Simulation summary

Calculations on CoNi4Rh2Ir [P2/m] with r2SCAN meta-GGA yield an incompressibility of 240 GPa.
With r2SCAN meta-GGA, we obtain for Ba2As2TeO9 [P-1] an incompressibility of 48 GPa.
Calculations on Mn2Pd9Sb [P4/mmm] with r2SCAN meta-GGA yield an incompressibility of 162 GPa.
With r²SCAN+rVV10, we obtain for vacancy-ordered double perovskite cesium hexachlorozirconate an incompressibility of 16 GPa.
With r2SCAN meta-GGA, we obtain for L12 MgAg3 [Pm-3m] an incompressibility of 88 GPa.
With r2SCAN meta-GGA, we obtain for Ba4PdAg2 [C2/m] an incompressibility of 18 GPa.
With r²SCAN+U, we obtain for Ca2ScMoO6 [C2/m] an incompressibility of 166 GPa.
With r2SCAN meta-GGA, we obtain for Ag5(BF4)2F4 [P-1] an incompressibility of 43 GPa.
Calculations on Y5NiPb3 [P63/mcm] with r2SCAN meta-GGA yield an incompressibility of 63 GPa.
With r2SCAN meta-GGA, we obtain for Ba3MgZn2 [P4/mmm] an incompressibility of 20 GPa.
With r2SCAN meta-GGA, we obtain for V2Pd4Au3 [C2/m] an incompressibility of 163 GPa.
Calculations on LiMg3(PO4)(P2O7) [Pnma] with r2SCAN meta-GGA yield an incompressibility of 93 GPa.
Calculations on NbS2Br2 [C2/m] with r²SCAN+rVV10 yield an incompressibility of 27 GPa.
With r2SCAN meta-GGA, we obtain for Nb5W4Rh [P4/mmm] an incompressibility of 240 GPa.
With r2SCAN meta-GGA, we obtain for PtCuAg2 [R3m] an incompressibility of 150 GPa.
Calculations on C2H9Ag2N2S3Sb [Pc] with r²SCAN+rVV10 yield an incompressibility of 27 GPa.
Calculations on TlSbSe2 [P21/m] with r²SCAN+rVV10 yield an incompressibility of 32 GPa.
With r2SCAN meta-GGA, we obtain for BaAg2SnS4 [I222] an incompressibility of 38 GPa.
With r²SCAN+U, we obtain for CaV4O6 [P21/m] an incompressibility of 175 GPa.
Calculations on AgZn2InS4 [I-42m] with r2SCAN meta-GGA yield an incompressibility of 69 GPa.
Calculations on MoO3 (molybdic oxide) [Pm-3m] with r2SCAN meta-GGA yield an incompressibility of 232 GPa.
With r2SCAN meta-GGA, we obtain for Ni2CrS4 [Imma] an incompressibility of 86 GPa.
With r²SCAN+rVV10, we obtain for Cs2KYAs2 [Ibam] an incompressibility of 19 GPa.
With r2SCAN meta-GGA, we obtain for AgTaS2 [P63/mmc] an incompressibility of 103 GPa.